Computed values

Formula	Space group	System	Functional	Remark	Result
trigonal S<sub>10</sub>Sn<sub>4</sub>Ta	No. 164	neutral vacant Sn site (site 2 of 2), 45-atom supercell, referenced to the pure elements	rVV10	-	formation energy 5.6 eV
Rh(311) slab	-	film thickness 9.1 Å	PET-MAD-S 1.6 (machine-learned potential)	-	surface energy 2.6 J/m²
orthorhombic Ga<sub>3</sub>PSb<sub>2</sub>(100) slab	No. 44	film thickness 8.3 Å	DFT-r2SCAN	-	mean distance to the nearest neighbour 2.444 Å; distance between the film's outermost nuclei 6.993 Å; shortest distance between two atoms 2.317 Å
In8Te4SeS3	-	sheet	DFT-HSE06	doubtful	ionization potential 5.5 eV